Calculated properties

Ca4PdO5 (#87) was studied in r2SCAN+rVV10, where its crystallographic density Dx equals 4.41 g/cm³, its ΔE vs. competing phases equals 93 meV per atom and its crystal binding energy relative to isolated atoms equals 5.44 eV atom⁻¹.
Within r2SCAN+rVV10, Rb2NaRuBr6 (I4/m) is found to have a heat of formation of -1.3 eV atom⁻¹.
Within r²SCAN, the (10-17) surface of Ni15OsIr2Zn2 (R-3m) is found to have an E_surf of 2.4 J/m2.
Within r2SCAN+rVV10, NaBeSi3P5 (#15) is found to have a V/N of 19 Å³ per atom.
Within r²SCAN, BaPbS4 (#5) is found to have a crystallographic density Dx of 4.70 g/cm³ and a crystal binding energy relative to isolated atoms of 3.79 eV atom⁻¹.
Within r²SCAN, CsPt5SnTe2 (#123) is found to have a magnetic moment of 0.0 μB/atom.
Within r²SCAN, ordered Mg0.25Zn0.75O (#215) is found to have a magnetic moment of 0.0 μB/atom.
The (110) surface of Tl2ZnO4 (Fd-3m) was studied in r²SCAN, where its E_surf equals 0.8 J/m2.